DFT results

When a trigonal BaTa$_{2}$O$_{6}$(11-20) slab [P-31m] (thickness t = 5.3 Å) is calculated with DFT-r2SCAN, the surface energy per unit area is 0.8 J/m^2. When the (100) surface plane of SrHfIr2Al [I-4m2, tetragonal] (t_film = 4.2 Å) is calculated with optB88-vdW (remark: doubtful: it includes the strain energy of another functional's geometry), the surface energy per unit area is 1.6 J/m^2. When a trigonal Mg$_{2}$CdHgTe$_{4}$(11-20) slab [P3m1] (thickness t = 9.2 Å) is calculated with HISS (remark: doubtful: it includes the strain energy of another functional's geometry), the surface energy per unit area is 0.3 J/m^2. We ran N12 on a hexagonal Sc$_{3}$Ru$_{2}$IrAl$_{3}$(10-10) slab [P-62m] (thickness t = 5.9 Å) (remark: doubtful: it includes the strain energy of another functional's geometry) and found that its surface energy per unit area is 1.9 J/m^2. When a tetragonal Sc$_{3}$TiIr$_{4}$(110) slab [P4/mmm] (thickness t = 4.4 Å) is calculated with DFT-HSE06 (remark: doubtful: it includes the strain energy of another functional's geometry), the surface energy per unit area is 2.0 J/m^2. When a tetragonal TiWN(110) slab [I4$_{1}$md] (thickness t = 6.0 Å) is calculated with rev-vdW-DF2 (remark: doubtful: it includes the strain energy of another functional's geometry), the surface energy per unit area is 3.2 J/m^2. We ran DFT-PBEsol on a wurtsalt ZnZrN$_{2}$(11-20) slab (thickness t = 9.8 Å) and found that its surface energy per unit area is 1.5 J/m^2. When an orthorhombic Ni$_{4}$InSb(110) slab [Cmcm] (thickness t = 10.9 Å) is calculated with MACE-MPA-0 (machine-learned potential), the surface energy per unit area is 1.4 J/m^2. We ran DFT (LDA) on the (11-20) surface of InAl2NAs2 [P3m1] (7.7 Å film) (remark: doubtful: it includes the strain energy of another functional's geometry) and found that its surface energy per unit area is 0.8 J/m^2. When a tetragonal La$_{5}$Cu$_{4}$Zn(101) slab [P4/mmm] (thickness t = 3.5 Å) is calculated with DFT-PBEsol, the surface energy per unit area is 1.2 J/m^2. When a rhombohedral InSnBr$_{3}$(11-20) slab [R3c] (thickness t = 4.0 Å) is calculated with DFT-r2SCAN (remark: doubtful: it includes the strain energy of another functional's geometry), the surface energy per unit area is 0.1 J/m^2. We ran DFT-r2SCAN on a rhombohedral CaSn$_{2}$(11-20) slab [R-3m] (thickness t = 8.8 Å) and found that its surface energy per unit area is 0.8 J/m^2. We ran DFT-r2SCAN on the (100) surface of Ba5Sr4 [I4/mmm] (21.5 Å film) and found that its surface energy per unit area is 0.3 J/m^2. When the (101) surface of MgTa4Rh5 [P4/mmm] (11.4 Å film) is calculated with SevenNet-l3i5 (machine-learned potential), the surface energy per unit area is 1.6 J/m^2. When a tetragonal Nb$_{4}$N$_{5}$(110) slab [I4/m] (thickness t = 14.5 Å) is calculated with DFT-r2SCAN, the surface energy per unit area is 2.3 J/m^2. We ran DFT-r2SCAN on a rhombohedral ZnAlAsS(11-20) slab [R3m] (thickness t = 5.9 Å) and found that its surface energy per unit area is 0.7 J/m^2. We ran DFT-r2SCAN on the (010) surface of ZrAuAl2 [Cmcm] (15.3 Å film) and found that its surface energy per unit area is 1.7 J/m^2. We ran DFT-HSE06 on a trigonal MgZn$_{2}$O$_{3}$(10-10) slab [P-3m1] (thickness t = 5.2 Å) and found that its surface energy per unit area is 2.3 J/m^2. When the (001) surface of Cu2ZrS3 [C2/m] (12.8 Å film) is calculated with DFT-HSE06, the surface energy per unit area is 0.3 J/m^2. We ran HSE12s on a monoclinic ZrTiNbN$_{3}$(010) slab [C2/c] (thickness t = 4.7 Å) (remark: doubtful: it includes the strain energy of another functional's geometry) and found that its surface energy per unit area is 2.7 J/m^2. We ran PET-MAD-S 1.6 (machine-learned potential) on the (100) surface of AgSn5Sb4 [I4/mmm] (12.0 Å film) and found that its surface energy per unit area is 0.2 J/m^2. We ran DFT (LDA) on a tetragonal RhPt$_{3}$(100) slab [I4/mmm] (thickness t = 9.7 Å) (remark: doubtful: it includes the strain energy of another functional's geometry) and found that its surface energy per unit area is 2.6 J/m^2. When the (11-20) surface of RuCo2Ag [P3m1] (5.3 Å film) is calculated with DFT (LDA) (remark: doubtful: it includes the strain energy of another functional's geometry), the surface energy per unit area is 2.7 J/m^2. When a monoclinic YWN$_{3}$(001) slab [C2/c] (thickness t = 5.8 Å) is calculated with DFT-PBEsol, the surface energy per unit area is 1.3 J/m^2.